At the PBEsol level, BaSrFe$_{2}$O$_{6}$ (P4/mmm, tetragonal) (spins up-up-down) (remark: doubtful) shows an energy relative to the parallel start of 33.42 meV per Fe atom.
At the WC level, FeNiAs (P$\bar{6}$2m, hexagonal) (spins up-up-down) (remark: doubtful) shows an energy relative to the parallel start of -11.21 meV per Fe atom.
According to r²SCAN, FePb (P6/mmm, hexagonal) (spins up-up-down) (remark: doubtful) has an energy relative to the parallel start of 255.8 meV per Fe atom.
According to r²SCAN, NbFeIrNi (Pmmm, orthorhombic) (spins up-up-down) (remark: doubtful) has an energy relative to the parallel start of 91.31 meV per Fe atom.
According to TM, MgFeSn (P4/nmm, tetragonal) (spins up-up-down-down) (remark: doubtful) has an energy relative to the parallel start of 105.5 meV per Fe atom.
At the MS-PBEl level, Ba$_{2}$Fe$_{2}$O$_{5}$ (P4/mmm, tetragonal) (spins up-up-down-down) (remark: doubtful) shows an energy relative to the parallel start of -54.46 meV per Fe atom.
At the r²SCAN level, Ba2ScFeO6 (P4/mmm) (spins up-up-down) (remark: doubtful) shows an energy relative to the parallel start of 81.02 meV per Fe atom.
At the PBEsol level, MgFe3O4 (Pm-3m) (spins up-up-down) (remark: doubtful) shows an energy relative to the parallel start of 176.5 meV per Fe atom.
At the PBEsol level, RbFeI$_{3}$ (P6$_{3}$/mmc, hexagonal) (spins up-down-up-down) (remark: doubtful) shows an energy relative to the parallel start of 68.37 meV per Fe atom.
At the PBEsol+U level, LaFeO3 (R-3c) (spins up-up-down-down) (remark: doubtful) shows an energy relative to the parallel start of -163.2 meV per Fe atom.
At the r²SCAN level, D019 Fe$_{3}$Ga (P6$_{3}$/mmc, hexagonal) (spins 120° order) (remark: doubtful) shows an energy relative to the parallel start of 361.5 meV per Fe atom.
According to AM05, TiFe$_{2}$In (P4/mmm, tetragonal) (spins up-down-up-down) (remark: doubtful: it includes the strain energy of another functional's geometry) has an energy relative to the parallel start of 7.235 meV per Fe atom.
At the LDA level, RuFe2AlC (P4/mmm) (spins 120° spiral) (remark: doubtful) shows an energy relative to the parallel start of 3.454 meV per Fe atom.
At the PBEsol level, hcp Fe (P6$_{3}$/mmc, hexagonal) (spins 120° spiral) shows an energy relative to the parallel start of -0.024 meV per Fe atom.
At the HSE06 level, Fe3N2 (R-3c) (spins 120° order) (remark: doubtful: it includes the strain energy of another functional's geometry) shows an energy relative to the parallel start of -187.7 meV per Fe atom.
According to BLYP, FeNi$_{2}$Se$_{4}$ (C2/m, monoclinic) (spins 120° spiral) (remark: doubtful: it includes the strain energy of another functional's geometry) has an energy relative to the parallel start of 4.638 meV per Fe atom.
According to PBEsol, wurtz-stannite Cu$_{2}$FeSiS$_{4}$ (spins 90° spiral) (remark: doubtful) has an energy relative to the parallel start of -36.32 meV per Fe atom.